DD-r2SCAN run on zinc-blende GaAs (space group F-43m, No. 216), pair made of a carbon-for-arsenic substitution and a gallium-on-arsenic antisite defect, lowest-energy configuration for each charge state (remark: the spin is unsure) finished: relaxation volume (charge -1, Fermi level at the valence band top) = -19.4 Å³, relaxation volume (charge -1, Fermi level at the conduction band bottom) = -37.6 Å³, slope of the formation energy with tensile biaxial strain in the (001) plane (charge -1, Fermi level at the valence band top, minimum over orientations) = 56 meV/%, slope of the formation energy with tensile biaxial strain in the (001) plane (charge -1, Fermi level at the valence band top, maximum over orientations) = 128 meV/%, slope of the formation energy with tensile strain under uniaxial stress along [110] (charge -1, Fermi level at the valence band top, minimum over orientations) = 27 meV/%, slope of the formation energy with tensile strain under uniaxial stress along [110] (charge -1, Fermi level at the valence band top, maximum over orientations) = 99 meV/%
ωB97M-V/SMD//B3LYP-D4 with no outer waters run on aqueous [Mo(C5H7O2)(H2O)4]²⁺, octahedral, quartet, ligand bound by 2 carbonyl O; ligand, in any protonation state: acetylacetonate finished: HOMO energy = -8.638 eV, LUMO energy (may be a diffuse state) = -0.282 eV, continuum solvation energy = -839.0 kJ/mol, dipole moment (about the center of mass) = 8.03 D
LAK on r2SCAN geometries run on amorphous ternary oxide containing indium and zinc in a mole ratio of 1 to 5, O atom (bonded to 3 Zn; to 4 Zn without the defect; 2.52 Å from the defect) at an O vacancy (charge +2; the missing O was bonded to 1 In and 2 Zn; nearest metals In at 2.1 Å, Zn at 2.3 Å, Zn at 2.4 Å, Zn at 3.1 Å and Zn at 3.1 Å) (remark: such values missed their lab check; a learned potential made the glass) finished: quadrupole coupling C_Q of ¹⁷O = 2.35 MHz
PBEsol run on Mg at the Σ11 (113)[1-10] symmetric tilt grain boundary in fcc Rh, 1.19 solute atoms per nm² (remark: the same calculation in r2SCAN missed its lab check) finished: segregation energy from its most stable site in bulk Rh (negative if bound) (most stable site) = -0.23 eV
ωB97X-D3(BJ) run on gaseous WOClI3 finished: dipole moment = 0.79 D
RPBE//r2SCAN+rVV10 run on pristine bixbyite Y2O3(111) surface, ligand transfer O* + COF2 → O-COF* + F*, which hands F to a top Y atom (originally bonded to 5 O), 1.94 nm^2 surface supercell (remark: not checked against measurements; a higher saddle may lie on the way; the saddle covers only a later part of the step) finished: activation barrier (from the adsorbed state) = 0.56 eV, transition-state energy (relative to the separated reactants) = -0.60 eV
HSE06 band edges on the r2SCAN+rVV10 line-up run on wurtzite-type Al0.86Sc0.14N(0001) capacitor with Ta-terminated TaN(111) electrodes at zero bias, 8-cation-layer film, minority cations ordered in zigzag chains, NaCl-type TaN electrodes strained to the film's lattice, monodomain, sharp interfaces (remark: this method missed its lab check; an electrode reconstructed) finished: electron barrier (interface that the polarization points away from) = 2.11 eV, electron barrier (interface that the polarization points toward) = 2.28 eV, hole barrier (interface that the polarization points away from) = 2.71 eV, hole barrier (interface that the polarization points toward) = 2.53 eV
r2SCAN+rVV10 run on layered hexagonal phase of AlN containing zinc at 16.7% and silicon at 16.7% of the cation sites, constrained to stay flat, lattice-matched in plane to wurtzite (0001), biaxially strained by -3%, one SQS supercell (Al32Zn8Si8N48) finished: volume per cation site = 20.03 Å³, c/a ratio = 1.705, mean in-plane stress (positive if tensile) = -35.7 GPa
r2SCAN ΔSCF on r2SCAN+rVV10 geometries run on GaN(0001), with OH on three in four of the top Ga atoms and H2O on the rest, C atom (in C3H9Si; bonded to 3 H and Si; one of 3 alike) of the adsorbed product of the step O-H* + SiMe3(NMe2) → O-SiMe3* + HNMe2, coverage 0.95 per nm² (remark: not checked against measurements; the slab has an unscreened polarization field; the surface is metastable, as it has a lower form; the product may have lower forms) finished: initial-state part of the C 1s shift (relative to C bonded to 3 H and Si in gaseous SiMe3(NMe2)) = 0.13 eV
rev-vdW-DF2 run on saddle point for C diffusing into ferromagnetic Ni(111), between the most favorable site in the first 2.15 Å below the surface and the most favorable one 2.15–4.3 Å down, 2.1 C atoms/nm² finished: largest displacement of a host atom = 0.27 Å, strain energy of the host lattice = 1.21 eV
ωB97M-V/C-PCM//B3LYP-D4 run on the aqueous cleavage of the Ge-Ge bond of Ge(OH)2F-GeH3 (a cluster model of germanium) by OH⁻, 3 further explicit waters, etchant at 1 mol/L, associative path (remark: this method missed its lab check; ωB97M-V's barriers for Ge and SiGe are far above those from measured etch rates) finished: Gibbs energy barrier at 25 °C (largest rise from the reactants or any minimum reached first) = 87.4 kJ/mol, log10 of the Eyring rate per bond in s⁻¹ (25 °C, 1 mol/L of etchant) = -2.5
PBEsol ΔSCF on r2SCAN geometries run on Ru(0001)/a-SiO2/Ru(0001) MIM structure with 1.1 added oxygen atoms per nm², O atom (bonded to 1 Si at 1.60 Å and 1 Ti at 1.85 Å with an angle of 140°; bonded to the added Ti; 3.4 Å into the amorphous SiO2 from the electrode's outer plane) at Ti on Si's site (2.6 Å into the amorphous SiO2 from the electrode's outer plane) in a stack (remark: atoms' shifts narrowly missed their lab check; one small model of the interface) finished: core-level O 1s binding-energy shift (relative to the same atom without the defect) = -1.31 eV, initial-state part of the O 1s shift (relative to the same atom without the defect) = -0.47 eV, final-state (screening) part of the O 1s shift (relative to the same atom without the defect) = -0.84 eV
LAK on r2SCAN geometries run on a-InGaZnO (In:Ga:Zn = 3:2:1), In atom (with a share of the trapped electrons; neighbours O at 2.18, 2.18, 2.19 and 2.37 Å; nearest metal Ga at 2.68 Å; 1.85 Å from the defect) at an O vacancy holding one H (charge -1; as H on metal; the missing O was bonded to 1 In, 2 Ga and 1 Zn; nearest metals Ga at 1.8 Å, In at 1.9 Å, Ga at 2.3 Å, Zn at 2.3 Å and Ga at 3.5 Å) (remark: such values missed their lab check, which had only other elements; a learned potential made the glass; metals trap two of the electrons, and in HSE06 such forms are almost never as stable as charge +1) finished: quadrupole coupling C_Q of ¹¹⁵In = -251 MHz, field-gradient asymmetry η = 0.31
LAK on r2SCAN geometries run on a-InGaZnO (In:Ga:Zn = 3:1:1), Zn atom (bonded to 3 O; to 4 O without the defect; 3.47 Å from the defect) at an O vacancy (charge 0; the missing O was bonded to 2 In and 1 Ga; nearest metals In at 1.4 Å, Ga at 1.8 Å, In at 2.9 Å, In at 3.3 Å and Zn at 3.5 Å) (remark: such values missed their lab check; a learned potential made the glass; includes a lasting rearrangement of the glass) finished: quadrupole coupling C_Q of ⁶⁷Zn = 46.3 MHz
PBEsol ΔSCF on r2SCAN+rVV10 geometries run on pristine copper (111) substrate, surface Cu atom (bonded to 9 Cu, and to Al of the adsorbate; level with the adsorbate-free surface's top heavy atom; one of 2 alike) beside the adsorbed product of the step AlCl3 → AlCl2* + Cl*, surface coverage 1.14 nm⁻² (remark: its lab check passed, but had no case like this; the product may have lower forms) finished: core-level Cu 2p3/2 binding energy (from the Fermi level, calibrated to one measured line) = 932.99 eV, core-level Cu 2p3/2 binding-energy shift (relative to the substrate's own line) = 0.18 eV
r2SCAN run on a-InGaZnO (In:Ga:Zn = 2:3:1), O atom (bonded to 2 In and 1 Ga; 3.89 Å from the defect) at interstitial H (charge -1; as a hydroxyl; nearest metals Ga at 2.3 Å, Ga at 2.4 Å, In at 2.7 Å, In at 2.8 Å and In at 3.0 Å) (remark: such values missed their lab check; a learned potential made the glass; metals trap two of the electrons, and in HSE06 such forms are almost never as stable as charge +1; includes a lasting rearrangement of the glass) finished: quadrupole coupling C_Q of ¹⁷O = 3.53 MHz, field-gradient asymmetry η = 0.65
HSE06//r2SCAN+rVV10 run on AlN(0001), with three F for every four top Al atoms, after replacing 1.0 N per nm² by 3 F each, reaction N(surface) + 3 HF(g) → 3 F(surface) + NH3(g), 1.00 nm² cell (remark: not checked against measurements; a rebuilt layer, which a real surface needn't reach; the polar slab has an unscreened field) finished: mean reaction energy (from zero up to this coverage) = -3.88 eV
r2SCAN on HSE06 geometries run on MgO (space group Fm-3m), Ag on Mg's site, charge +1, spin 1, about Oh symmetry, nucleus: Mg with 6 O at 2.08 to 2.13 Å, 3.01 Å from the atom with the most spin, mean of 12 alike (remark: the isotropic part lacks core polarization) finished: isotropic ²⁵Mg hyperfine coupling a = 0.52 MHz, axial ²⁵Mg hyperfine coupling b (A∥ = a + 2b) = -0.09 MHz
harmonic transition-state theory on r2SCAN+rVV10//rev-vdW-DF2 run on the reaction Al(CH3)2Cl* → Al(CH3)2* + Cl* on Al/Ir-terminated IrAl(110) precovered with 9.8 F per nm², 1.02 nm² cell (remark: the same calculation in rev-vdW-DF2 missed its lab check on clean surfaces' barriers; the layer has a lower arrangement that the search missed; the saddle has no imaginary mode on a rigid slab; the surface itself rearranges; the layer rearranges into a higher form than its reference, and a lower one may exist; the search may have missed a lower arrangement of the layer; may include a further rebuilding of the surface; may be too fast, as any rise to the separated fragments isn't counted) finished: log10 of the reaction probability per collision from the gas (300 °C, if the layer doesn't block it) = 0.0
r2SCAN run on amorphous ternary oxide containing indium and gallium in a mole ratio of 1 to 5, O atom (bonded to 2 Ga; to 3 Ga without the defect; 1.63 Å from the defect) at an O vacancy (charge +2; the missing O was bonded to 3 Ga; nearest metals Ga at 1.8 Å, Ga at 2.0 Å, Ga at 2.3 Å, Ga at 2.5 Å and Ga at 3.2 Å) (remark: such values missed their lab check; a learned potential made the glass; includes a lasting rearrangement of the glass) finished: quadrupole coupling C_Q of ¹⁷O = -5.21 MHz, field-gradient asymmetry η = 0.38
rev-vdW-DF2 run on amorphous SiO2 with a surface OH density of 4.1 nm⁻², band of the Si-O stretch of OH bonded to Si (the lower in wavenumber of 2 such; one mode per cell) at the reacting site before the step O-H* + O-Hf(NEtMe)3* → (O)2Hf(NEtMe)2* + HNEtMe (earlier: Hf(NEtMe)4 binds at O-H and loses NEtMe as HNEtMe), supercell cross-section 1.5 nm² (remark: one small patch, and a learned potential made the glass) finished: mean length of the stretching bonds = 1.643 Å
r2SCAN run on amorphous In-Ga-Zn oxide (In:Ga:Zn = 2:1:3), O atom (bonded to 1 In and 2 Zn at 1.86 to 2.04 Å), defect-free, quenched sample 3 (remark: such values missed their lab check; a learned potential made the glass) finished: quadrupole coupling C_Q of ¹⁷O = 4.69 MHz, field-gradient asymmetry η = 0.74
harmonic transition-state theory on RPBE//rev-vdW-DF2 run on W(cyclo-CCHCHCHCH)* → W* + cyclo-CCHCHCHCH* on W(110) (remark: an adsorbate's ring lies on the surface, and has nearly left its metal; no saddle, and the path may rise further) finished: log10 of the forward rate constant in s⁻¹ (200 °C) = 7.5, log10 of the forward rate constant in s⁻¹ (300 °C) = 8.3, log10 of the forward rate constant in s⁻¹ (400 °C) = 8.9
r2SCAN run on HfO2 (space group Pca21, No. 29), pair made of a carbon-for-oxygen substitution and a carbon-for-oxygen substitution, charge +1, at a 4-fold site of O, C1 symmetry, atom: the other of the defect's two C, with 1 C, 4 Hf and 4 O as neighbours finished: on-site force constant (stiffest axis, with all other atoms held) = 57.4 eV/Å², on-site force constant (middle axis, with all other atoms held) = 16.7 eV/Å², on-site force constant (softest axis, with all other atoms held) = 6.12 eV/Å²